When the fourth intermediate in the aqueous cleavage of the Si-N bond of Si(NHSiH3)(NH2)2-NHSiH3 (a cluster model of silicon nitride) by HF2⁻ with NH4⁺ (3 further explicit waters, etchant at 1 mol/L, its parts already together, associative path; at this point: adduct) is calculated with B3LYP-D4/C-PCM, the silicon–nitrogen separation along the bond to the leaving group is 1.925 Å.
We ran B3LYP-D4/C-PCM on the second intermediate in the aqueous cleavage of the Si-N bond of Si(NHSiH3)(NH2)2-NH2 (a cluster model of silicon nitride) by H3PO4 with H3O⁺ (3 further explicit waters, etchant at 1 mol/L, its parts already together, associative path; at this point: adduct) and found that its silicon–nitrogen separation along the bond to the leaving group is 1.975 Å, its Si–O distance to the incoming group is 1.689 Å and its ∠(new ligand–central atom–leaving group) is 88 deg.
We ran B3LYP-D4/C-PCM on TS2 for Si–N bond cleavage in SiF3–N(SiH3)2 (silicon nitride cluster model) by OH⁻ in water (2 further explicit waters, etchant at 1 mol/L, associative path; at this point: Si-N breaks and 2 H transfers) and found that its silicon–nitrogen separation along the bond to the leaving group is 1.985 Å and its imaginary frequency magnitude is 436 cm⁻¹.
We ran B3LYP-D4/C-PCM on the first transition state in the aqueous cleavage of the Si-N bond of Si(OSiH3)2(NH2)-NHSiH3 (a cluster model of silicon oxynitride) by F⁻ with NH4⁺ (3 further explicit waters, etchant at 1 mol/L, its parts already together, associative path; at this point: Si-F forms) and found that its silicon–nitrogen separation along the bond to the leaving group is 1.713 Å, its imaginary frequency magnitude is 86 cm⁻¹, its length of the forming Si–F bond is 2.409 Å and its angle between the forming bond and the leaving-group bond is 79 deg.
We ran B3LYP-D4/C-PCM on the seventh transition state in the aqueous cleavage of the Si-N bond of Si(NH2)3-N(SiH3)2 (a cluster model of silicon nitride) by water (helped by H3PO4) (3 further explicit waters, etchant at 1 mol/L, associative path; at this point: Si-N breaks) and found that its silicon–nitrogen separation along the bond to the leaving group is 2.698 Å and its imaginary frequency magnitude is 67 cm⁻¹.
When the first transition state in the aqueous cleavage of the Si-N bond of Si(NH2)2-NH in the ring Si(NH2)2NH(SiH2NH)3 (a cluster model of silicon nitride) by acid hydrolysis with H3O⁺ (3 further explicit waters, etchant at 1 mol/L, associative path; at this point: Si-O forms) is calculated with B3LYP-D4/C-PCM, the silicon–nitrogen separation along the bond to the leaving group is 1.719 Å, the imaginary frequency magnitude is 80 cm⁻¹, the length of the forming Si–O bond is 2.293 Å and the angle between the forming bond and the leaving-group bond is 85 deg.
When transition state 4 for H3PO4-mediated Si-N bond scission in Si(NH2)3-NH2, a cluster model of SiN_x, in aqueous solution (4 further explicit waters, etchant at 1 mol/L, associative path; at this point: Si-O forms) is calculated with B3LYP-D4/C-PCM, the silicon–nitrogen separation along the bond to the leaving group is 1.908 Å, the imaginary frequency magnitude is 107 cm⁻¹, the length of the forming Si–O bond is 2.517 Å and the angle between the forming bond and the leaving-group bond is 73 deg.
We ran B3LYP-D4/C-PCM on the fourth transition state in the aqueous cleavage of the Si-N bond of Si(NH2)3-NHSi(OH)3 (a cluster model of silicon nitride) by HF with H3O⁺ (3 further explicit waters, etchant at 1 mol/L, its parts already together, associative path; at this point: 2 H transfers) and found that its silicon–nitrogen separation along the bond to the leaving group is 1.776 Å and its imaginary frequency magnitude is 768 cm⁻¹.
When the third transition state in the aqueous cleavage of the Si-N bond of SiF2-NH in the ring SiF2NH(SiH2NH)2 (a cluster model of silicon nitride) by water (helped by H3PO4) (3 further explicit waters, etchant at 1 mol/L, associative path; at this point: Si-O forms) is calculated with B3LYP-D4/C-PCM, the silicon–nitrogen separation along the bond to the leaving group is 1.739 Å, the imaginary frequency magnitude is 74 cm⁻¹, the length of the forming Si–O bond is 2.938 Å and the angle between the forming bond and the leaving-group bond is 169 deg.
When the third transition state in the aqueous cleavage of the Si-N bond of Si(NHSiH3)2(OH)-NHSiH3 (a cluster model of silicon nitride) by HO2⁻ (keeping its O-O bond) (3 further explicit waters, etchant at 1 mol/L, associative path; at this point: Si-N breaks) is calculated with B3LYP-D4/C-PCM, the silicon–nitrogen separation along the bond to the leaving group is 2.607 Å and the imaginary frequency magnitude is 61 cm⁻¹.
When the intermediate in the aqueous cleavage of the Si-N bond of Si(OH)3-NHSiH3 (a cluster model of silicon nitride) by acid hydrolysis with H3O⁺ (2 further explicit waters, etchant at 1 mol/L, associative path; at this point: adduct) is calculated with B3LYP-D4/C-PCM, the silicon–nitrogen separation along the bond to the leaving group is 1.941 Å.